First-principles data

Task: estimate the r²SCAN ΔSCF on r²SCAN+rVV10 geometries result for a Cl atom (in ClMoO2; bonded to Mo, and to Hf of the surface) of reacted MoO2Cl2 (split into ClMoO2 (on Hf and O) and Cl (on Hf)) on bare monoclinic HfO2(001) (coverage 0.95 per nm²) (remark: not checked against measurements; the surface is metastable, as it has a lower form; other products may be lower).
Answer: ΔE$_{B}$(Cl 2p3/2) relative to Mo-bonded Cl in MoO$_{2}$Cl$_{2}$ gas -2.67 eV, initial-state part of BE(Cl 2p3/2) − BE(2p3/2 of Mo-bonded Cl in MoO$_{2}$Cl$_{2}$ gas) -1.39 eV and final-state relaxation contribution to the Cl 2p3/2 chemical shift from chlorine bonded to molybdenum in the free MoO$_{2}$Cl$_{2}$ molecule -1.28 eV

Q: What does HSE06 ΔSCF on r²SCAN+rVV10 geometries give for a Cl atom (in BCl2; bonded to B; Cl-B 1.84 Å) of reacted BCl3 (split into BCl2 (on O) and Cl (on Al)) on amorphous Al2O3 with 7.2 F per nm² (coverage 0.90 per nm²) (remark: not checked against measurements; one small patch, and a learned potential made the glass; the surface is metastable, as it has a lower form; other products may be lower)?
A: The ΔE$_{B}$(Cl 2p3/2) relative to B-bonded Cl in BCl$_{3}$ gas is -0.85 eV.

Q: What does r²SCAN ΔSCF on r²SCAN+rVV10 geometries give for a Cl atom (in Cl3Ta; bonded to Ta) of reacted TaCl5 (split into Cl3Ta (on Mo) and 2 × Cl (on Mo)) on bare (110)-oriented molybdenum surface (surface coverage 0.89 nm⁻²) (remark: not checked against measurements; other products may be lower; a charge-transfer final state, so the main line may lie higher)?
A: The ΔE$_{B}$(Cl 2p3/2) vs. the mean for inequivalent Ta-bound Cl in TaCl$_{5}$(g) after adding the work function Φ of the adsorbate-free surface is -2.67 eV and the final-state (screening) part of the Cl 2p3/2 shift (relative to Cl bonded to Ta in gaseous TaCl5, the mean over its unlike such atoms, after adding the adsorbate-free surface's work function) is -2.05 eV.

Task: estimate the r²SCAN ΔSCF on r²SCAN+rVV10 geometries result for a Cl atom (bonded to Mo, and to 2 Ru of the surface; one of 2 alike) of intact adsorbed MoO2Cl2 on bare (0001)-oriented ruthenium surface (surface coverage 0.99 nm⁻²) (remark: not checked against measurements; partly dissociated, with a bond stretched by over 18%; at best metastable, as a reacted form is lower).
Answer: Cl 2p3/2 core-electron binding energy shift (ΔCEBE) relative to Cl bound to Mo in an isolated MoO$_{2}$Cl$_{2}$ molecule once the adsorbate-free substrate's work function is added -2.76 eV, initial-state contribution to the chlorine 2p3/2 chemical shift from chlorine bonded to molybdenum in MoO$_{2}$Cl$_{2}$ vapour, corrected by adding the adsorbate-free substrate's work function 0.12 eV and final-state component ΔE$_{final}$ of the Cl 2p3/2 shift from Cl bonded to Mo in MoO$_{2}$Cl$_{2}$ gas, after addition of the work function of the surface without adsorbate -2.88 eV

Q: What does PBEsol ΔSCF on r²SCAN+rVV10 geometries give for a Cl atom (bonded to B, and to Ti of the surface; one of 3 alike) of intact adsorbed BCl3 on clean C54-TiSi$_{2}$(001) slab (surface coverage 0.64 nm⁻²) (remark: not checked against measurements; the thin slab distorts; the surface is metastable, as it has a lower form)?
A: The Cl 2p3/2 core-electron binding energy shift (ΔCEBE) relative to Cl bound to B in an isolated BCl$_{3}$ molecule once the adsorbate-free substrate's work function is added is -3.04 eV.

Task: estimate the r²SCAN ΔSCF on r²SCAN+rVV10 geometries result for a Cl atom (bonded to Si of the surface) of reacted SiMe2Cl2 (split into C2H6ClSi (on Si) and Cl (on Si)) on bare (100)-oriented silicon surface with asymmetric dimers in a primitive (2×2) pattern (surface coverage 0.85 nm⁻²) (remark: not checked against measurements; other products may be lower).
Answer: core-level Cl 2p3/2 binding-energy shift (relative to Cl bonded to Si in gaseous SiMe2Cl2) -1.71 eV, initial-state part of the Cl 2p3/2 shift (relative to Cl bonded to Si in gaseous SiMe2Cl2) 0.44 eV and final-state (screening) part of the Cl 2p3/2 shift (relative to Cl bonded to Si in gaseous SiMe2Cl2) -2.15 eV

Q: What does PBEsol ΔSCF on r²SCAN+rVV10 geometries give for a Cl atom (in Cl4Ta; bonded to Ta, and to In of the surface) of reacted TaCl5 (split into Cl4Ta (on In and O) and Cl (on Ga)) on amorphous InGaZnO4 with 6.9 OH per nm² (coverage 0.86 per nm²) (remark: not checked against measurements; one small patch, and a learned potential made the glass; the surface is metastable, as it has a lower form; other products may be lower)?
A: The shift in chlorine 2p3/2 binding energy from the average for nonequivalent chlorine atoms bonded to tantalum in TaCl$_{5}$ vapor is -2.60 eV.

Task: estimate the PBEsol ΔSCF on r²SCAN+rVV10 geometries result for a Cl atom (in ClSn; bonded to Sn, and to 2 Cu of the surface) of reacted SnCl4 (split into Cl2Sn (on Cu) and 2 × Cl (on Cu)) on bare (111)-oriented copper surface (surface coverage 1.14 nm⁻²) (remark: not checked against measurements; other products may be lower).
Answer: Cl 2p3/2 core-electron binding energy shift (ΔCEBE) relative to Cl bound to Sn in an isolated SnCl$_{4}$ molecule once the adsorbate-free substrate's work function is added -2.99 eV

Task: estimate the r²SCAN ΔSCF on r²SCAN+rVV10 geometries result for a Cl atom (in Cl4Mo; bonded to Mo, and to Si of the surface; one of 2 alike) of reacted MoCl5 (split into Cl4Mo (on Ni and Si) and Cl (on Si)) on clean NiSi(010) slab (Miller indices referred to the Pnma cell with b shortest) (surface coverage 0.89 nm⁻²) (remark: not checked against measurements; the thin slab distorts; the surface is metastable, as it has a lower form; other products may be lower).
Answer: Cl 2p3/2 core-electron binding energy shift (ΔCEBE) relative to Cl bound to H in an isolated HCl molecule once the adsorbate-free substrate's work function is added -3.64 eV, initial-state contribution to the chlorine 2p3/2 chemical shift from chlorine bonded to hydrogen in HCl vapour, corrected by adding the adsorbate-free substrate's work function 0.35 eV and final-state component ΔE$_{final}$ of the Cl 2p3/2 shift from Cl bonded to H in HCl gas, after addition of the work function of the surface without adsorbate -3.99 eV

Q: What does r²SCAN ΔSCF on r²SCAN+rVV10 geometries give for a Cl atom (in Cl3Hf; bonded to Hf; one of 3 alike) of reacted HfCl4 (split into Cl3Hf (on O) and Cl (on Si)) on dried amorphous SiO$_{2}$ surface with strained, exposed Si and a free OH density of 1.4 nm⁻² (surface coverage 0.69 nm⁻²) (remark: not checked against measurements; one small patch, and a learned potential made the glass; the surface is metastable, as it has a lower form; other products may be lower)?
A: The ΔE$_{B}$(Cl 2p3/2) relative to Hf-bonded Cl in HfCl$_{4}$ gas is -0.74 eV, the initial-state part of BE(Cl 2p3/2) − BE(2p3/2 of Hf-bonded Cl in HfCl$_{4}$ gas) is -0.15 eV and the final-state relaxation contribution to the Cl 2p3/2 chemical shift from chlorine bonded to hafnium in the free HfCl$_{4}$ molecule is -0.59 eV.

Task: estimate the PBEsol ΔSCF on r²SCAN+rVV10 geometries result for a Cl atom (bonded to B, and to Ir of the surface; one of 2 alike) of intact adsorbed BCl3 on Ir(111)-(2×2) with 0.25 ML of O in fcc sites (surface coverage 0.98 nm⁻²) (remark: not checked against measurements; partly dissociated, with a bond stretched by over 18%; a bond of the surface opens).
Answer: Cl 2p3/2 core-electron binding energy shift (ΔCEBE) relative to Cl bound to B in an isolated BCl$_{3}$ molecule once the adsorbate-free substrate's work function is added -2.93 eV

Task: estimate the RPBE ΔSCF on r²SCAN+rVV10 geometries result for a Cl atom (bonded to Mo, and to Ti of the surface; one of 4 alike) of intact adsorbed MoCl5 on clean TiN(100) surface (surface coverage 0.86 nm⁻²) (remark: not checked against measurements; may be in another magnetic state).
Answer: Cl 2p3/2 core-electron binding energy shift (ΔCEBE) relative to Cl bound to H in an isolated HCl molecule once the adsorbate-free substrate's work function is added -6.10 eV

Task: estimate the PBEsol ΔSCF on r²SCAN+rVV10 geometries result for a Cl atom (bonded to 3 W of the surface; one of 2 alike) of reacted Cl2 (split into 2 × Cl (on W)) on bare W(110) (coverage 0.88 per nm²) (remark: not checked against measurements; other products may be lower).
Answer: Cl 2p3/2 BE shift vs. Cl bound to Cl in Cl$_{2}$(g), with the adsorbate-free surface's work function added -3.29 eV

Task: estimate the PBEsol ΔSCF on r²SCAN+rVV10 geometries result for a Cl atom (in Cl4Mo; bonded to Mo, and to Ru of the surface; one of 2 alike) of reacted MoCl5 (split into Cl4Mo (on Al and Ru) and Cl (on Al and Ru)) on clean RuAl(110) surface (surface coverage 1.00 nm⁻²) (remark: not checked against measurements; other products may be lower).
Answer: Cl 2p3/2 core-electron binding energy shift (ΔCEBE) relative to Cl bound to H in an isolated HCl molecule once the adsorbate-free substrate's work function is added -3.99 eV